Computed values

Compound  Method  Remark  Result
Cl in place of one Ru atom 4.2 Å below the Ru/Si-terminated CsCl-type RuSi(110) surface  rev-vdW-DF2  -  height of Cl above the clean surface's top atoms -3.49 Å; displacement of Cl from the lattice site 0.75 Å; distance from Cl to the nearest Si 2.32 Å; distance from Cl to the nearest Ru 2.46 Å; Bader charge of Cl -0.79 e; largest displacement of a host atom 0.31 Å
Mo/Si-terminated tetragonal MoSi2(110) with one Si atom 2.3 Å below the surface replaced by Cu  rev-vdW-DF2  this method missed its lab check on pure metals  substitution energy (Cu taken from solid Cu, Si returned to solid Si) 1.72 eV